Computed values

Calculations on ordered AlAs₀.₅Sb₀.₅ (space group P4̄m2, tetragonal) with PBE (remark: doubtful) yield a static dielectric constant κ of 13.3.
Calculations on ScGaAl₂N₄ (space group Cm, monoclinic) ((010) biaxial strain, ε = +2.4%) with PBE yield a static dielectric constant κ of 11.3.
Calculations on zinc blende aluminum phosphide (under uniaxial strain of +1.5% in the [001] direction) with PBE yield a static dielectric constant κ of 10.5. As measured, unstrained AlP (F-43m) has a static permittivity of 9.8 (300 K).
With r2SCAN, we obtain for Si9Ge3N16 (space group P1) (-1.5% biaxial strain in the (100) plane) a static dielectric constant κ of 8.0.
Calculations on gallium nitride with LDA yield a static dielectric constant κ of 9.9. As measured, it has a static permittivity of 9 (hexagonal, 298 K).
With LDA, we obtain for Ba2PCl (space group R-3m) (+4.5% uniaxial strain along [1-100]) (remark: doubtful) a static dielectric constant κ of 18.1.
Calculations on ScNiAs (space group F-43m) with PBEsol yield a static dielectric constant κ of 20.8.
Calculations on strontium hafnate (space group P4/mbm, tetragonal) with PBEsol yield a static dielectric constant κ of 65.5. In experiments on SrHfO3 (Pnma), the static permittivity is 31 (ceramic, at 1 MHz).
With AM05, we obtain for AlBN₂ (space group P3m1, trigonal) (under 4 GPa pressure) a static dielectric constant κ of 10.0.
Calculations on chalcopyrite zinc silicon arsenide (space group I4̄2d, tetragonal) with PBEsol (remark: doubtful) yield a static dielectric constant κ of 14.5.
With r2SCAN, we obtain for B4 magnesium selenide a static dielectric constant κ of 6.7.
Calculations on ScGaN2 (space group P3m1) with PBE yield a static dielectric constant κ of 13.3.
Calculations on Al₃P₂Sb (space group P3m1, trigonal) (at the lattice parameters of Ga₃P₂Sb) with PBE (remark: doubtful) yield a static dielectric constant κ of 11.8.
Calculations on Mg3ZnO4 (space group Pm-3m) (+1.2% shear strain between [001] and [110]) with PBE yield a static dielectric constant κ of 13.8.
With PBE, we obtain for c-boron nitride (under 4.5 GPa pressure) a static dielectric constant κ of 6.9. When BN (cubic, F-43m) at ambient pressure is measured, the static permittivity is 7.1 (300 K, IR reflectivity).
With r2SCAN, we obtain for rubidium calcium fluoride (space group Pm3̄m, cubic) (remark: doubtful: two programs disagree under PBEsol) a static dielectric constant κ of 13.2.
Calculations on wurtzite zinc selenide with PBEsol (remark: doubtful) yield a static dielectric constant κ of 10.0. Measurements on ZnSe (F-43m) find a static permittivity of 9.2 (300 K).
Calculations on zinc blende ZnS (space group F4̄3m, cubic) with PBEsol yield a static dielectric constant κ of 9.0. As measured, ZnS (F-43m) has a static permittivity of 8.3 (sphalerite, at 10^12 Hz).
With PBEsol, we obtain for B2 potassium iodide ((110) biaxial strain, ε = +2.4%) a static dielectric constant κ of 10.7. In experiments on unstrained KI (cubic, Fm-3m), the static permittivity is 4.94 (at 2 MHz).
With PBE+D3(BJ), we obtain for CdCl2 (space group P-4m2) a static dielectric constant κ of 8.4.
With PBEsol, we obtain for PbFCl-type SrFBr (shear strain of +5.4% between the [001] and [110] directions) a static dielectric constant κ of 9.1.
With PBE, we obtain for SrAg2ZrSe4 (space group Cmm2) (remark: doubtful) a static dielectric constant κ of 13.1.
Calculations on wurtzite aluminum antimonide ((112̄0) biaxial strain, ε = -0.5%) with PBE (remark: doubtful) yield a static dielectric constant κ of 13.0. Experimentally, unstrained AlSb (zincblende, F-43m) has a static permittivity of 11.
With PBEsol, we obtain for ordered Sc₀.₅Al₀.₅N (space group R3m, rhombohedral) ((101̄0) biaxial strain, ε = -0.75%) a static dielectric constant κ of 11.1.